{"compound": "AlGaP (Al fraction 0.8125)/GaAs heterojunction, pseudomorphic on GaAs(001)", "method": "HSE06 + SOC", "CBM of GaAs relative to Al₀.₈₁₂₅Ga₀.₁₈₇₅P [eV]": 0.239, "VBM of Al₀.₈₁₂₅Ga₀.₁₈₇₅P relative to GaAs [eV]": -0.788, "calculated band gap Eg of Al₀.₈₁₂₅Ga₀.₁₈₇₅P [eV]": 1.85, "calculated band gap Eg of GaAs [eV]": 1.30}
{"compound": "InGaSb (In fraction 0.5)/InAlSb (In fraction 0.375) heterojunction, pseudomorphic on GaSb(001)", "method": "HSE06 + SOC", "CBM of In₀.₃₇₅Al₀.₆₂₅Sb relative to In₀.₅Ga₀.₅Sb [eV]": 0.550, "VBM of In₀.₅Ga₀.₅Sb relative to In₀.₃₇₅Al₀.₆₂₅Sb [eV]": 0.302, "calculated band gap Eg of In₀.₅Ga₀.₅Sb [eV]": 0.328, "calculated band gap Eg of In₀.₃₇₅Al₀.₆₂₅Sb [eV]": 1.18}
{"compound": "InGaAs (In fraction 0.8125)/In₀.₈₁₂₅Ga₀.₁₈₇₅As₀.₆₈₇₅P₀.₃₁₂₅ heterojunction, pseudomorphic on InP(001)", "method": "HSE06 + SOC", "CBM of In₀.₈₁₂₅Ga₀.₁₈₇₅As₀.₆₈₇₅P₀.₃₁₂₅ relative to In₀.₈₁₂₅Ga₀.₁₈₇₅As [eV]": 0.147, "VBM of In₀.₈₁₂₅Ga₀.₁₈₇₅As relative to In₀.₈₁₂₅Ga₀.₁₈₇₅As₀.₆₈₇₅P₀.₃₁₂₅ [eV]": 0.160, "calculated band gap Eg of In₀.₈₁₂₅Ga₀.₁₈₇₅As [eV]": 0.421, "calculated band gap Eg of In₀.₈₁₂₅Ga₀.₁₈₇₅As₀.₆₈₇₅P₀.₃₁₂₅ [eV]": 0.728}
{"compound": "InGaAs (In fraction 0.5625)/In₀.₇₅Ga₀.₂₅As₀.₅P₀.₅ heterojunction, pseudomorphic on In₀.₆₂₅Al₀.₃₇₅As(001)", "method": "HSE06 + SOC", "CBM of In₀.₇₅Ga₀.₂₅As₀.₅P₀.₅ relative to In₀.₅₆₂₅Ga₀.₄₃₇₅As [eV]": 0.157, "VBM of In₀.₅₆₂₅Ga₀.₄₃₇₅As relative to In₀.₇₅Ga₀.₂₅As₀.₅P₀.₅ [eV]": 0.192, "calculated band gap Eg of In₀.₅₆₂₅Ga₀.₄₃₇₅As [eV]": 0.540, "calculated band gap Eg of In₀.₇₅Ga₀.₂₅As₀.₅P₀.₅ [eV]": 0.889}
{"compound": "AlGaSb (Al fraction 0.5)/AlAsSb (Sb fraction 0.9375) heterojunction, pseudomorphic on GaSb(001)", "method": "HSE06 + SOC", "CBM of AlAs₀.₀₆₂₅Sb₀.₉₃₇₅ relative to Al₀.₅Ga₀.₅Sb [eV]": 0.0477, "VBM of Al₀.₅Ga₀.₅Sb relative to AlAs₀.₀₆₂₅Sb₀.₉₃₇₅ [eV]": 0.270, "calculated band gap Eg of Al₀.₅Ga₀.₅Sb [eV]": 1.18, "calculated band gap Eg of AlAs₀.₀₆₂₅Sb₀.₉₃₇₅ [eV]": 1.50}
{"compound": "Al0.8125Ga0.1875As0.8125P0.1875/Al0.5Ga0.5As0.9375P0.0625 on GaAs(001)", "method": "HSE06 + SOC", "CBM of Al₀.₅Ga₀.₅As₀.₉₃₇₅P₀.₀₆₂₅ relative to Al₀.₈₁₂₅Ga₀.₁₈₇₅As₀.₈₁₂₅P₀.₁₈₇₅ [eV]": 0.225, "VBM of Al₀.₈₁₂₅Ga₀.₁₈₇₅As₀.₈₁₂₅P₀.₁₈₇₅ relative to Al₀.₅Ga₀.₅As₀.₉₃₇₅P₀.₀₆₂₅ [eV]": -0.220, "calculated band gap Eg of Al₀.₈₁₂₅Ga₀.₁₈₇₅As₀.₈₁₂₅P₀.₁₈₇₅ [eV]": 1.95, "calculated band gap Eg of Al₀.₅Ga₀.₅As₀.₉₃₇₅P₀.₀₆₂₅ [eV]": 1.95}
{"compound": "GaSb/AlGaSb (Al fraction 0.1875) heterojunction, pseudomorphic on GaSb(001)", "method": "HSE06 + SOC", "CBM of Al₀.₁₈₇₅Ga₀.₈₁₂₅Sb relative to GaSb [eV]": 0.127, "VBM of GaSb relative to Al₀.₁₈₇₅Ga₀.₈₁₂₅Sb [eV]": 0.0837, "calculated band gap Eg of GaSb [eV]": 0.589, "calculated band gap Eg of Al₀.₁₈₇₅Ga₀.₈₁₂₅Sb [eV]": 0.800}
{"compound": "ZnCdSe (Zn fraction 0.5)/CdMgS (Cd fraction 0.625) heterojunction, pseudomorphic on Zn₀.₇₅Cd₀.₂₅Se(001)", "method": "HSE06 + SOC", "CBM of Cd₀.₆₂₅Mg₀.₃₇₅S relative to Zn₀.₅Cd₀.₅Se [eV]": 0.189, "VBM of Zn₀.₅Cd₀.₅Se relative to Cd₀.₆₂₅Mg₀.₃₇₅S [eV]": 0.929, "calculated band gap Eg of Zn₀.₅Cd₀.₅Se [eV]": 1.73, "calculated band gap Eg of Cd₀.₆₂₅Mg₀.₃₇₅S [eV]": 2.85}